Simulation summary

an adlayer of MoCp on Si-terminated Mo5Si3(110), 1.68 nm² cell
functional: RPBE//rev-vdW-DF2
remark: not checked against measurements
integral formation energy per adsorbate at 0.6 nm⁻², Mo(s)/CH4(g)/H2(g) references: 5.39 eV
integral formation energy per adsorbate at 1.2 nm⁻², Mo(s)/CH4(g)/H2(g) references: 5.41 eV
integral formation energy per adsorbate at 1.8 nm⁻², Mo(s)/CH4(g)/H2(g) references: 5.53 eV
integral formation energy per adsorbate at 2.4 nm⁻², Mo(s)/CH4(g)/H2(g) references: 5.64 eV
integral formation energy per adsorbate at 3.0 nm⁻², Mo(s)/CH4(g)/H2(g) references: 5.93 eV
integral formation energy per adsorbate at 3.6 nm⁻², Mo(s)/CH4(g)/H2(g) references: 6.38 eV

an adlayer of C2H5 on Al/Cu-terminated θ-CuAl2(101), 1.41 nm² cell
functional: r²SCAN+rVV10//rev-vdW-DF2
remark: not checked against measurements
adlayer formation energy per adsorbate at 7.1/nm², with gaseous CH4 and H2 as reference states: 1.35 eV